DFT results

tetragonal rutile SnO2, Zn-on-Sn substitution (ZnSn), charge -1, spin 1/2, about Cs symmetry, nucleus: Sn with 6 O at 1.99 to 2.16 Å, 2.16 Å from the atom with the most spin by DD-PBE0 on HSE06 geometries (remark: the isotropic part lacks core polarization) -> isotropic component of the tin-119 hyperfine tensor 115 MHz, A_dip(¹¹⁹Sn) (A∥ = A_iso + 2A_dip) 6.16 MHz